Calculated properties

Calculations on Y2WSiO8 (space group I-4) with DFT-HSE06 yield a formation energy of -3.06 eV per atom.